* MnP-type PdSi (#62), dilute Ag impurity: DFT-r2SCAN heat of solution of silver on the silicon sublattice 0.57 eV, Si-site substitutional solution enthalpy of Ag at solute saturation 0.57 eV, misfit volume of substitutional silver on the silicon sublattice 3.8 Å^3, Ag_Si–vacancy binding energy -0.27 eV